Relaxed structures from a DFT study of As on Al's site at the Al core of the 90° Shockley partial in AlAs (F-43m)

They can include metastable forms and reference structures, such as a clean host or a free molecule. Learned potentials proposed many of the starting structures, and made any amorphous part.

Carriers that the clean core traps (288 Al and 288 As atoms, charge +2), relaxed in r2SCAN:
576
Lattice="19.6482 -19.728 0.0167 22.0094 19.728 -0.0284 0 0 16.0645" pbc="T T T"
As 20.438 -16.855 0.013
Al 22.733 -16.02 0.019
As 15.68 -13.561 0.012
As 22.631 -13.56 0.01
Al 18.006 -12.738 0.012
As 10.989 -10.272 0.024
As 17.978 -10.274 0.007
Al 20.301 -9.455 0.004
As 27.228 -6.995 -0.001
Al 29.538 -6.213 0.02
Al 8.625 -6.121 0.018
As 29.606 -3.747 0.014
As 8.551 -3.648 0.021
Al 3.823 -2.865 0.015
Al 1.111 0.418 0.018
As 35.475 2.829 0.01
Al 23.526 3.719 -0.012
Al 37.801 3.705 -0.012
As 30.651 6.115 0.038
As 16.731 6.186 -0.003
As 23.634 6.175 -0.005
Al 19.043 6.994 -0.006
Al 25.967 6.992 0.003
Al 32.989 6.965 0.005
As 12.156 9.426 -0.011
As 19.061 9.445 0.002
As 26.004 9.457 0
Al 14.459 10.221 0.025
Al 21.365 10.279 -0.006
Al 28.332 10.283 0.013
As 21.326 12.739 -0.009
As 28.312 12.755 -0.003
Al 16.723 13.482 -0.005
Al 23.634 13.566 -0.011
As 23.521 16.026 -0.022
Al 18.888 16.827 -0.023
As 3.459 -0.417 0.082
Al 8.028 0.438 0.058
Al 30.636 3.633 0.098
As 14.432 12.664 0.072
Al 31.924 -3.02 0.229
As 32.48 -0.612 0.744
As 34.781 -0.62 1.75
As 12.245 -3.616 1.893
As 28.852 -0.474 1.938
Al 24.374 0.43 1.928
Al 11.009 0.649 1.864
As 16.98 -16.846 2.014
Al 19.292 -16.016 2.021
As 19.173 -13.56 2.017
As 26.06 -13.516 1.997
Al 14.478 -12.769 2.021
Al 21.482 -12.737 2.017
As 14.476 -10.285 2.016
As 21.451 -10.278 2.01
As 28.333 -10.262 1.998
Al 16.813 -9.459 2.017
Al 30.65 -9.518 2.008
Al 9.825 -9.416 2.036
Al 23.755 -9.447 2.011
As 30.644 -7.087 2.013
As 16.859 -6.986 2.017
As 23.789 -6.991 2.005
As 9.835 -6.92 2.027
Al 19.198 -6.17 2.009
Al 26.098 -6.181 2.003
Al 12.186 -6.107 1.966
As 5.045 -3.664 2.03
As 19.334 -3.704 2.009
As 26.198 -3.72 1.995
Al 35.153 -3.051 2.016
Al 14.666 -2.883 1.967
Al 21.676 -2.865 1.996
Al 28.505 -2.932 2.013
As 15.106 -0.426 2.019
As 22.019 -0.413 1.978
Al 17.483 0.421 1.994
Al 39.326 0.43 1.97
As 4.23 2.873 2.007
As 17.737 2.871 1.994
As 24.691 2.879 1.985
As 10.908 3.036 1.977
Al 34.199 3.582 2.021
Al 20.063 3.707 1.994
Al 27.061 3.682 1.998
Al 6.48 3.771 1.981
Al 13.229 3.782 2.031
As 27.139 6.15 2.006
As 34.149 6.079 2.004
As 13.28 6.211 2
As 20.169 6.162 2.003
Al 8.698 7.033 1.967
Al 15.595 6.982 2.014
Al 22.485 7.001 2.003
Al 29.485 6.957 2.049
As 15.607 9.423 2.028
As 29.512 9.444 2.022
As 22.521 9.462 2.004
Al 17.906 10.248 2.012
Al 24.841 10.291 2.006
As 17.868 12.701 2.013
As 24.816 12.757 2
Al 20.159 13.545 2
Al 27.138 13.594 2.006
As 20.042 16.003 1.986
Al 22.33 16.847 1.984
As 21.999 19.302 1.987
Al 32.935 -6.307 2.121
Al 7.369 -2.794 2.06
Al 4.663 0.433 2.057
As 7.077 -0.332 2.178
As 31.766 2.782 2.153
As 32.893 -3.872 2.264
Al 31.082 0.412 2.476
As 11.803 -0.453 3.857
As 38.122 -0.426 3.92
Al 27.704 0.417 3.893
Al 35.742 0.415 3.886
As 20.444 -16.854 4.027
Al 22.74 -16.021 4.035
As 15.678 -13.57 4.024
As 22.627 -13.567 4.025
Al 18.004 -12.745 4.024
Al 24.919 -12.735 4.023
As 10.99 -10.283 4.037
As 17.981 -10.282 4.019
As 24.882 -10.286 4.017
Al 20.302 -9.46 4.018
Al 27.182 -9.485 4.011
Al 13.317 -9.42 4.019
As 20.345 -6.998 4.012
As 27.184 -7.048 4.013
As 13.339 -6.927 4.003
Al 29.501 -6.337 4.02
Al 22.661 -6.165 4.01
Al 15.695 -6.135 4.018
Al 8.677 -6.037 4.042
As 29.493 -3.919 4.004
As 36.288 -3.775 4.046
As 15.794 -3.654 4.019
As 22.789 -3.705 4.002
Al 3.799 -2.872 4.029
Al 11.159 -2.851 3.967
Al 18.184 -2.867 4.008
Al 25.107 -2.877 3.999
As 3.465 -0.418 4.018
As 18.519 -0.415 4.036
As 25.401 -0.422 3.967
Al 1.134 0.422 3.999
Al 20.89 0.424 3.996
As 28.212 2.84 4.028
As 14.329 2.888 4.001
As 21.194 2.874 3.998
As 35.454 2.856 4.008
As 7.542 3.026 4.023
Al 16.639 3.707 4.014
Al 23.532 3.711 3.994
Al 37.797 3.696 3.988
Al 9.811 3.857 4.041
As 16.719 6.155 4.019
As 23.643 6.173 4.005
As 9.842 6.279 3.981
Al 12.151 7.025 4.013
Al 19.029 6.979 4.012
Al 25.975 6.999 4.01
Al 32.99 6.953 4.019
As 19.054 9.432 4.015
As 12.151 9.456 4.013
As 26.019 9.471 4.011
Al 14.466 10.211 4.045
Al 21.358 10.271 4.012
Al 28.351 10.31 4.022
As 21.319 12.73 4.007
As 28.355 12.799 4.011
Al 16.725 13.497 4.03
Al 23.625 13.558 4.005
As 23.505 16.017 3.994
Al 18.885 16.848 3.985
As 8.694 -3.514 4.051
Al 14.076 0.451 4.068
Al 30.623 3.625 4.149
As 30.646 6.107 4.081
As 14.45 12.643 4.088
Al 31.704 -3.045 4.267
Al 8.03 0.635 4.301
As 31.19 -0.626 4.801
Al 10.331 0.627 5.483
As 28.878 -0.619 5.774
As 34.812 -0.483 5.927
Al 39.308 0.418 5.938
As 16.959 -16.856 6.026
Al 19.278 -16.028 6.033
As 19.165 -13.569 6.034
As 26.054 -13.515 6.048
Al 14.514 -12.731 6.034
Al 21.475 -12.746 6.035
As 14.493 -10.26 6.023
As 21.443 -10.287 6.028
As 28.332 -10.256 6.025
Al 23.747 -9.458 6.023
Al 30.646 -9.497 6.042
Al 9.827 -9.418 6.045
Al 16.826 -9.446 6.024
As 30.642 -7.061 6.049
As 16.868 -6.98 6.012
As 23.775 -7.004 6.021
As 9.839 -6.923 6.045
Al 19.204 -6.166 6.016
Al 26.083 -6.21 6.022
Al 12.187 -6.09 6.033
As 26.159 -3.759 6.016
As 5.006 -3.706 6.03
As 19.338 -3.705 6.005
As 12.248 -3.596 6.046
Al 28.469 -3.039 6.001
Al 21.678 -2.866 6.008
Al 35.13 -2.947 6.036
Al 7.313 -2.82 6.048
As 22.017 -0.416 5.996
Al 24.345 0.442 5.987
As 4.206 2.875 6.037
As 17.747 2.864 6.016
As 24.673 2.888 6.009
As 10.973 2.956 5.968
Al 20.066 3.699 6.009
Al 27.03 3.704 6.012
Al 13.255 3.757 6.015
As 13.288 6.197 6.006
As 20.171 6.158 6.017
As 27.129 6.166 6.025
As 34.197 6.157 6.026
Al 8.697 7.036 6.005
Al 15.595 6.983 6.032
Al 22.486 6.992 6.014
As 22.518 9.452 6.018
As 29.508 9.458 6.036
Al 17.912 10.242 6.026
Al 24.836 10.275 6.019
As 17.88 12.69 6.026
As 24.801 12.737 6.012
Al 20.163 13.554 6.014
Al 27.119 13.565 6.015
As 20.043 16.016 5.996
Al 22.332 16.856 6
As 22.017 19.315 5.976
Al 32.945 -6.298 6.108
Al 14.659 -2.811 6.054
As 6.752 -0.414 6.121
Al 4.474 0.417 6.074
Al 17.375 0.421 6.059
Al 34.277 3.693 6.051
Al 6.465 3.768 6.058
Al 29.473 6.979 6.064
As 15.61 9.424 6.05
As 32.911 -3.859 6.195
As 14.988 -0.358 6.17
As 31.944 2.832 6.172
Al 32.598 0.454 6.488
As 10.199 -0.415 7.736
As 25.556 -0.415 7.936
Al 27.942 0.422 7.906
Al 35.969 0.396 7.888
As 20.429 -16.857 8.047
As 15.68 -13.563 8.045
As 22.627 -13.561 8.045
Al 18.006 -12.739 8.044
Al 24.911 -12.694 8.042
As 17.978 -10.274 8.036
As 24.894 -10.246 8.035
Al 20.301 -9.454 8.036
Al 13.324 -9.441 8.036
Al 27.2 -9.441 8.03
As 13.369 -6.965 8.016
As 20.342 -6.99 8.028
As 27.227 -6.99 8.033
Al 15.718 -6.161 8.024
Al 22.661 -6.16 8.028
As 36.282 -3.797 8.024
As 15.854 -3.7 8.013
As 22.793 -3.695 8.019
As 29.607 -3.746 8.047
Al 3.813 -2.867 8.049
Al 18.215 -2.876 8.019
Al 25.117 -2.861 8.016
Al 10.83 -2.801 7.954
As 18.59 -0.433 7.997
As 38.275 -0.435 7.979
Al 20.908 0.426 7.995
As 35.476 2.829 8.042
As 7.62 2.881 8.026
As 21.199 2.876 8.017
As 28.241 2.861 7.999
As 14.409 3.016 8.018
Al 23.53 3.718 8.018
Al 37.802 3.703 8.021
Al 9.865 3.786 7.979
Al 16.693 3.768 8.025
As 9.848 6.224 7.993
As 16.757 6.204 8.035
As 23.636 6.174 8.026
Al 12.152 7 8.015
Al 19.055 7.009 8.028
Al 25.967 6.989 8.035
Al 32.989 6.965 8.037
As 12.154 9.433 8.021
As 19.069 9.457 8.035
As 26 9.452 8.032
Al 21.371 10.285 8.027
Al 28.327 10.273 8.045
As 21.326 12.743 8.024
As 28.299 12.74 8.03
Al 16.724 13.484 8.028
Al 23.633 13.566 8.022
As 23.514 16.025 8.011
Al 18.89 16.829 8.01
Al 22.722 -16.021 8.056
As 10.989 -10.273 8.057
Al 29.539 -6.213 8.051
Al 8.608 -6.138 8.054
As 8.516 -3.679 8.059
As 3.446 -0.419 8.117
Al 1.105 0.416 8.053
Al 7.91 0.408 8.101
Al 30.635 3.632 8.129
As 30.65 6.114 8.07
Al 14.458 10.224 8.059
As 14.432 12.667 8.104
Al 31.924 -3.019 8.261
Al 13.966 0.621 8.267
As 32.481 -0.611 8.776
Al 11.649 0.622 9.406
As 34.782 -0.619 9.782
As 12.261 -3.581 9.898
As 16.979 -16.847 10.05
As 26.06 -13.524 10.031
As 14.476 -10.286 10.049
As 21.45 -10.277 10.043
As 28.332 -10.264 10.03
Al 16.814 -9.461 10.045
Al 30.648 -9.515 10.04
Al 23.754 -9.444 10.044
As 30.643 -7.084 10.046
As 16.861 -6.99 10.04
As 23.787 -6.987 10.037
Al 19.198 -6.17 10.037
Al 26.096 -6.178 10.037
Al 12.191 -6.074 9.989
As 19.338 -3.706 10.032
As 26.195 -3.716 10.027
Al 35.153 -3.05 10.049
Al 21.679 -2.862 10.025
Al 28.503 -2.931 10.045
Al 14.702 -2.831 10
As 28.848 -0.472 9.969
As 15.291 -0.435 10.04
As 22.039 -0.412 9.993
Al 17.562 0.414 10.03
Al 24.386 0.432 9.953
Al 39.331 0.43 10.008
As 4.221 2.868 10.04
As 10.967 2.944 9.967
As 17.776 2.871 10.026
As 24.696 2.881 10.018
Al 20.08 3.711 10.03
Al 27.063 3.684 10.031
Al 6.476 3.758 10.006
Al 13.228 3.816 9.99
As 34.148 6.078 10.036
As 13.297 6.243 10.034
As 20.182 6.167 10.035
As 27.141 6.152 10.039
Al 8.7 7.029 9.993
Al 15.607 6.999 10.039
Al 22.492 7.004 10.036
As 22.524 9.464 10.037
Al 17.912 10.258 10.044
Al 24.842 10.29 10.039
As 17.871 12.709 10.046
As 24.812 12.754 10.033
Al 20.162 13.549 10.033
Al 27.132 13.588 10.039
As 20.044 16.007 10.02
Al 22.331 16.849 10.02
As 22.006 19.304 10.031
Al 19.291 -16.017 10.057
As 19.173 -13.56 10.051
Al 14.478 -12.769 10.054
Al 21.481 -12.736 10.052
Al 9.829 -9.41 10.068
As 9.844 -6.914 10.056
As 5.033 -3.675 10.063
Al 7.354 -2.801 10.098
Al 4.641 0.424 10.105
Al 34.199 3.582 10.053
Al 29.487 6.96 10.082
As 15.615 9.438 10.061
As 29.515 9.446 10.054
Al 32.935 -6.306 10.154
As 7.022 -0.352 10.239
As 31.765 2.782 10.185
As 32.893 -3.871 10.297
Al 31.08 0.412 10.507
As 11.811 -0.39 11.723
Al 27.704 0.418 11.927
Al 35.742 0.415 11.919
As 24.882 -10.287 12.049
Al 27.182 -9.486 12.041
Al 13.316 -9.413 12.048
As 20.344 -6.996 12.044
As 27.183 -7.048 12.045
As 13.34 -6.918 12.027
Al 22.659 -6.162 12.043
Al 15.703 -6.149 12.044
As 29.492 -3.918 12.037
As 15.816 -3.68 12.038
As 22.788 -3.701 12.035
Al 18.202 -2.872 12.038
Al 25.106 -2.874 12.032
Al 11.197 -2.77 11.962
As 25.4 -0.418 12.003
As 38.121 -0.426 11.954
Al 1.143 0.422 12.048
Al 14.102 0.417 11.97
Al 20.959 0.425 12.033
As 14.333 2.875 11.975
As 21.211 2.879 12.036
As 35.453 2.856 12.042
As 7.562 3.007 12.038
Al 16.634 3.701 12.016
Al 23.544 3.716 12.03
Al 37.796 3.697 12.022
Al 9.843 3.819 11.972
As 16.726 6.153 12.043
As 23.65 6.178 12.039
As 9.851 6.253 11.993
Al 12.149 7.033 12.03
Al 19.032 6.98 12.039
Al 25.981 7.003 12.044
As 19.057 9.433 12.046
As 12.149 9.462 12.047
As 26.024 9.475 12.044
Al 21.36 10.273 12.044
As 21.32 12.731 12.041
As 28.364 12.806 12.041
Al 23.627 13.559 12.039
As 23.507 16.018 12.029
Al 18.885 16.849 12.019
As 20.446 -16.854 12.063
Al 22.743 -16.023 12.068
As 15.677 -13.57 12.057
As 22.628 -13.568 12.059
Al 18.004 -12.744 12.057
Al 24.921 -12.737 12.052
As 10.991 -10.28 12.069
As 17.98 -10.281 12.051
Al 20.301 -9.458 12.05
Al 29.5 -6.337 12.054
Al 8.687 -6.021 12.066
As 36.288 -3.774 12.08
As 8.722 -3.5 12.071
Al 3.802 -2.874 12.063
As 3.477 -0.419 12.085
As 18.627 -0.43 12.052
As 28.213 2.841 12.062
As 30.647 6.109 12.114
Al 32.991 6.955 12.052
Al 14.465 10.214 12.074
Al 28.355 10.317 12.054
As 14.45 12.646 12.121
Al 16.725 13.499 12.063
Al 30.623 3.626 12.182
Al 31.703 -3.045 12.299
Al 8.049 0.612 12.318
As 31.188 -0.625 12.833
Al 10.395 0.668 13.39
As 28.876 -0.619 13.808
Al 13.237 3.762 13.946
As 16.87 -6.984 14.047
As 26.157 -3.759 14.049
As 19.344 -3.707 14.043
Al 28.468 -3.038 14.034
Al 21.684 -2.866 14.046
As 34.809 -0.484 13.958
As 15.115 -0.432 14.03
Al 17.494 0.42 14.036
Al 24.357 0.443 14.033
Al 39.306 0.419 13.972
As 17.738 2.87 14.038
As 24.678 2.89 14.047
As 10.962 2.985 13.968
Al 20.068 3.704 14.04
Al 27.033 3.707 14.048
As 13.29 6.197 14.026
As 20.171 6.16 14.048
Al 8.705 7.025 14.013
Al 15.596 6.984 14.046
Al 22.488 6.994 14.047
As 24.807 12.742 14.045
Al 20.163 13.553 14.046
Al 27.128 13.57 14.044
As 20.044 16.015 14.03
Al 22.333 16.856 14.034
As 22.013 19.314 14.014
As 16.96 -16.855 14.06
Al 19.28 -16.027 14.068
As 19.165 -13.568 14.067
As 26.061 -13.519 14.075
Al 14.513 -12.729 14.065
Al 21.476 -12.745 14.066
As 14.492 -10.257 14.053
As 21.442 -10.285 14.061
As 28.336 -10.265 14.052
Al 23.747 -9.457 14.054
Al 30.646 -9.498 14.075
Al 9.83 -9.413 14.076
Al 16.827 -9.45 14.058
As 30.642 -7.062 14.083
As 23.773 -7.003 14.053
As 9.844 -6.915 14.072
Al 32.944 -6.299 14.14
Al 19.206 -6.17 14.052
Al 26.082 -6.21 14.054
Al 12.189 -6.081 14.055
As 5.022 -3.699 14.062
As 12.25 -3.58 14.059
Al 14.675 -2.883 14.069
Al 35.128 -2.947 14.068
Al 7.338 -2.827 14.063
As 22.035 -0.417 14.054
Al 4.524 0.421 14.127
As 4.225 2.875 14.068
Al 34.276 3.694 14.084
Al 6.485 3.765 14.063
As 27.132 6.17 14.059
As 34.196 6.158 14.059
Al 29.475 6.983 14.098
As 15.61 9.424 14.08
As 22.52 9.454 14.051
As 29.511 9.463 14.069
Al 17.912 10.24 14.055
Al 24.839 10.279 14.051
As 17.88 12.688 14.058
As 32.91 -3.86 14.227
As 6.827 -0.416 14.186
As 31.944 2.832 14.205
Al 32.596 0.454 14.52
As 10.495 -0.341 15.802
Al 27.944 0.422 15.943
Al 35.965 0.395 15.919
As 13.366 -6.963 16.044
Al 10.882 -2.806 16.007
As 25.559 -0.416 15.981
As 38.269 -0.437 16.009
Al 20.902 0.426 16.044
Al 14.468 0.653 16.046
As 28.243 2.861 16.034
As 14.314 3.026 16.031
Al 16.672 3.75 16.048
Al 9.848 3.812 15.969
As 9.848 6.238 16.024
Al 12.156 6.993 16.037
Al 24.914 -12.694 16.067
As 24.895 -10.247 16.064
Al 13.324 -9.442 16.066
Al 27.203 -9.446 16.058
As 20.342 -6.991 16.065
Al 15.719 -6.174 16.061
Al 22.661 -6.162 16.063
As 36.28 -3.799 16.056
As 15.855 -3.706 16.055
As 22.795 -3.697 16.057
Al 18.221 -2.884 16.054
Al 25.118 -2.862 16.051
As 18.568 -0.433 16.052
As 7.625 2.889 16.056
As 21.19 2.876 16.051
